DFT results

Within DFT (LDA), Ba3MgO4 (space group Cmmm) is found to have a mean electronic relative permittivity of 4.293 and a long-wavelength refractive index (mean over directions) of 2.072. Within DFT-r2SCAN, Ga₂AlAs₃ (space group Cmc2₁) is found to have a mean electronic relative permittivity of 9.996 and a long-wavelength refractive index (mean over directions) of 3.162.